DFT results

Task: estimate the SevenNet-0 (machine-learned potential) result for H-phase Ti₂AlN (ε_biax = -0.8% in the (0001) plane).
Answer: E(ε) − E(0) 1.195 meV atom⁻¹ and mean in-plane stress σ∥ (positive = tensile) -1.811 GPa

Task: estimate the PET-OMat-S (machine-learned potential) result for Sr2LaIn (Fm-3m).
Answer: lowest zone-center optical phonon frequency (negative if imaginary) 38.47 cm⁻¹

Task: estimate the r2SCAN result for Li2TaNbO6 (R-3) (remark: doubtful: it includes the strain energy of another functional's geometry).
Answer: formation energy from the elements -2.9 eV/atom

Q: What does PBE give for Ge6 Si5 Ta1 (No. 115) (at 2 GPa)?
A: The average DOS within approximately ±0.4 eV of the Fermi level is 0.317 states/eV per atom.

Task: estimate the PET-OMat-S (machine-learned potential) result for the Co-Fe-Pt compound Co₄FePt₃ (No. 139).
Answer: average volume per atom 13 Å3/atom

Task: estimate the PET-OMat-S (machine-learned potential) result for manganese sulfide (MnS) (No. 119) (ε_biax = -0.75% in the (001) plane) (remark: doubtful).
Answer: E(ε) − E(0) 0.358 meV atom⁻¹ and mean in-plane stress σ∥ (positive = tensile) -0.345 GPa

Q: What does GW (G₀W₀@PBE) give for lithium tin fluoride (Li₂SnF₆) (No. 162)?
A: The computed energy gap is 8.9 eV.

Q: What does PET-OMat-S (machine-learned potential) give for vanadium nickel silicide (VNi₃Si₈) (No. 65)?
A: The Voigt–Reuss–Hill shear modulus is 37.19 GPa and the modulus of elasticity (Hill average) is 102.2 GPa.

Q: What does PBE+D3 give for rubidium gold oxide (RbAu₃O₂) (No. 164)?
A: The computed minimum direct band gap is 1.860 eV.

Task: estimate the LDA result for Ge2Si5C5 (P3m1).
Answer: average DOS within approximately ±0.4 eV of the Fermi level 0.210 states/eV per atom

Task: estimate the PBE result for Pb2HfSnO6 (P4mm) (at 10 GPa).
Answer: a 4.070 Å, crystal density 9.928 g/cm³, nearest-neighbor distance averaged over all atoms 2.131 Å and ⟨d⟩ from the Sn site to its 6 NNs 2.040 Å

When C (Fd-3m) is measured, the smallest direct gap is 7.12 eV (diamond, single crystal, 133 K, reflectance).
Q: What does RPBE give for diamond (C)?
A: The computed minimum direct band gap is 5.617 eV.

Q: What does r2SCAN give for gamma-CuTi-type TiAg (remark: without LO-TO splitting)?
A: The ω_max(Γ) is 301 cm⁻¹.

Q: What does PBE+D3(BJ) give for 2H-WSe₂ (+1% [112̄0] uniaxial strain)?
A: The lowest zone-center optical phonon frequency (negative if imaginary) is 25.95 cm⁻¹.

Task: estimate the Stillinger-Weber (force field) result for cadmium mercury sulfide (Cd₇HgS₈) (No. 8).
Answer: lowest zone-center optical phonon frequency (negative if imaginary) 81.53 cm⁻¹

Task: estimate the PBE result for rock-salt ScN (Fm-3m) (remark: doubtful).
Answer: nearest-neighbor distance averaged over all atoms 2.259 Å